DFT results

According to PET-OMAD-S (machine-learned potential), Sb at the S position (SbS) (next to 5 Cd and 1 Sn) in tetragonal cadmium tin sulfide Cd3SnS4 (P4/mmm, #123) (1/16 substitution) has a substitution energy of 1.6 eV.

At the r2SCAN level, Ag at the Zn position (AgZn) (site 3 of 3) in orthorhombic La2CuZn4Ga3 intermetallic (C222, #21) (1/12 substitution) shows a substitution energy of 0.3 eV.

According to PBEsol, Ag at the Cd position (AgCd) in monoclinic Cd2Sn2AsSb3 (C2, #5) (1/8 substitution) (remark: doubtful: it includes the strain energy of another functional's geometry) has a substitution energy of 0.7 eV.

According to r2SCAN, S substituting for N (site 3 of 7) in In3GaAl3N7 (R3m) (1 in 21) has a substitution energy of 0.9 eV.